{"compound": "rutile tin dioxide", "system": "point defect C_O, charge -1, spin 1/2, about C2v symmetry, nucleus: Sn with 6 O at 2.03 to 2.07 Å, 4.85 Å from the atom with the most spin, mean of 4 alike", "method": "PBEsol on HSE06 geometries", "remark": "rough, as it's sensitive to the k-mesh; the isotropic part lacks core polarization", "isotropic ¹¹⁹Sn hyperfine coupling a [MHz]": -39.0, "axial ¹¹⁹Sn hyperfine coupling b (A∥ = a + 2b) [MHz]": -1.84}